DFT results

Compound & Symmetry & Case & Method & Remark & Result \\
\hline
Br$_{6}$LaRbSn & P312 & (11$\bar{2}$0) biaxial strain, ε = -1% & MS0 & - & computed E$_{g}$^dir 3.540 eV \\
Br$_{2}$Cl$_{4}$Rb$_{2}$Ti & I4/mmm & - & DFT-PBEsol & without LO-TO splitting & maximum zone-center phonon frequency (no LO-TO splitting) 332 1/cm \\
Nb$_{2}$RuTi$_{2}$ & R$\bar{3}$m & - & DFT-r2SCAN & - & average DOS within approximately ±0.4 eV of the Fermi level 1.027 states/eV per atom; Γ-point frequency of the computational cell's topmost phonon branch 272.7 1/cm \\
AsClTe & P3m1 & - & DFT (LDA) & - & bulk modulus K 36 GPa \\
Sr2LaRuO6 & P-1 & - & mBJ & not the ground state & magnetic moment 0.30 μ_B/atom \\
Au$_{2}$NbV & P4/mmm & (110) biaxial strain, ε = +0.75% & optPBE-vdW & - & softest optical mode frequency at q = 0 (negative if unstable) 69.45 1/cm \\
BeCdSn2P4 & #82 & - & DFT-r2SCAN & - & lattice constant a 5.637 angstrom; c 11.35 angstrom; mass density 4.446 g/cm^3; avg. NN distance r$_{NN}$ 2.335 angstrom \\
Al$_{2}$Se$_{3}$Te$_{2}$Zn$_{2}$ & P$\bar{3}$m1 & - & HSE06+D3 & - & computed E$_{g}$^dir 1.550 eV \\
Al$_{3}$AsSb$_{2}$ & I$\bar{4}$m2 & -3% [001] uniaxial strain & DFT-PBEsol & - & energy difference ΔE with respect to the unstrained lattice 4.180 meV atom⁻¹; axial stress under uniaxial loading (tensile positive) -1.569 GPa \\
ordered Ba$_{0.5}$Sr$_{1.5}$Zn & P4mm & - & DFT-PBEsol & - & softest optical mode frequency at q = 0 (negative if unstable) 32.57 1/cm \\
AlRu$_{3}$Ta$_{4}$ & P4/mmm & - & DFT-PBEsol & - & average DOS within approximately ±0.2 eV of the Fermi level 0.953 states/eV per atom; Hill shear modulus 70.36 GPa; polycrystalline Young's modulus (Hill) 190.2 GPa; single-crystal elastic constant C11 357.7 GPa; single-crystal elastic constant C12 124.7 GPa; single-crystal elastic constant C13 172.3 GPa \\
Ag$_{2}$CuSbTe$_{4}$ & Cmmm & - & HSE12 & doubtful: the cell and its end members may not have kept one structure & mixing enthalpy with respect to C2/m Ag$_{3}$SbTe$_{4}$ and C2/m Cu$_{3}$SbTe$_{4}$ 18.57 meV atom⁻¹ \\
Nb4TeS & Imma & - & r2SCAN+rVV10+SOC & - & average DOS within approximately ±0.4 eV of the Fermi level 0.585 states/eV per atom; mixing enthalpy with respect to P4/nmm Nb$_{2}$Te and P4/nmm Nb$_{2}$S -2.153 meV atom⁻¹ \\
GaISe & C2/m & - & HSE06+D3 & - & softest optical mode frequency at q = 0 (negative if unstable) 26.68 1/cm \\
Br$_{6}$NiSr & R$\bar{3}$m & - & SCAN & - & formation enthalpy -1.17 eV per atom \\
Cu$_{2}$Ga$_{2}$HfIr$_{2}$Ti & P$\bar{4}$m2 & - & PBEsol+DMFT & - & maximum long-time d-shell magnetic moment in the paramagnetic phase 0.132 Bohr magnetons; maximum short-time (τ = 0) d-shell moment 1.556 Bohr magnetons; m*/m$_{band}$ 1.047 \\
AsGaO$_{2}$S & P4mm & - & MACE-MPA-0 (machine-learned potential) & - & formation enthalpy -1.05 eV per atom \\
Ag$_{2}$AlEu$_{2}$ & Immm & - & DFT-r2SCAN & - & magnetic moment 2.86 μ_B/atom \\
Cu5Sn & C2/m & - & DFT-PBEsol & - & volume per atom 13.0 Å³/atom \\
nickel phosphorus triselenide & C2/m & (001) biaxial strain, ε = +3.6% & r2SCAN+rVV10 & not the ground state & magnetic moment 0.40 μ_B/atom \\
In4GaP4As & Imm2 & - & DFT-PBEsol & - & longitudinal sound velocity v$_{l}$ (polycrystalline) 4.785 km/s; transverse wave speed c$_{T}$ in a polycrystalline solid 2.618 km/s; elastic Debye temperature θ$_{D}$ 298.1 K \\
Al$_{2}$MgO$_{6}$Ti & R3 & [0001] axis strained by -3.6%, remaining dimensions unchanged & DFT-PBEsol & - & computed band gap 3.42 eV \\
Cd$_{2}$MgTe$_{6}$Zn$_{3}$ & P1 & - & DFT (LDA) & doubtful: it includes the strain energy of another functional's geometry & mixing enthalpy with respect to Imm2 CdZn$_{2}$Te$_{3}$ and Imm2 CdMg$_{2}$Te$_{3}$ 6.585 meV atom⁻¹ \\
K3InI4 & I4/mmm & +3% uniaxial strain along [100], other dimensions held & DFT-PBEsol & - & energy difference ΔE with respect to the unstrained lattice 3.439 meV atom⁻¹; axial stress under uniaxial loading (tensile positive) 0.811 GPa \\
AgPSn & R3m & - & DFT-PBEsol & - & reciprocal of the direction-averaged inverse hole effective mass 0.294 m_e; Hill shear modulus 17.46 GPa; polycrystalline Young's modulus (Hill) 46.97 GPa; single-crystal elastic constant C11 72.21 GPa; single-crystal elastic constant C12 20.61 GPa \\
AgAuTe2 & C2/m & - & DFT-PBEsol & - & average DOS within approximately ±0.2 eV of the Fermi level 0.289 states/eV per atom; average band velocity magnitude at E$_{F}$ 6.206 10⁵ m/s; Hill shear modulus 13.04 GPa; polycrystalline Young's modulus (Hill) 35.38 GPa; Poisson's ratio (Voigt–Reuss–Hill average) 0.357; longitudinal sound velocity v$_{l}$ (polycrystalline) 2.530 km/s \\
Ge$_{2}$NbO$_{8}$Y & I$\bar{4}$m2 & - & DFT (LDA) & - & reciprocal of the direction-averaged inverse hole effective mass 2.530 m_e \\
silver metaborate & I$\bar{4}$2d & - & PET-MAD-S 1.6 (machine-learned potential) & - & bulk modulus K 200 GPa \\
BrClGaI & P2$_{1}$/m & - & r2SCAN+D3(BJ) & without LO-TO splitting & maximum zone-center phonon frequency (no LO-TO splitting) 405 1/cm \\
AgGa$_{3}$La$_{2}$ & Cm & - & DFT-r2SCAN & - & electron-phonon coupling parameter 0.308; average distance an electron travels between collisions at 300 K 7.574 nm \\
Ba$_{2}$GaO$_{6}$Ta & P4/mmm & - & DFT-r2SCAN & - & computed band gap 1.58 eV \\
As$_{2}$Ca$_{4}$HI & R$\bar{3}$m & - & DFT-PBEsol & - & reciprocal of the direction-averaged inverse hole effective mass 0.629 m_e; Hill shear modulus 17.08 GPa; polycrystalline Young's modulus (Hill) 43.51 GPa; single-crystal elastic constant C11 66.39 GPa; single-crystal elastic constant C12 27.30 GPa \\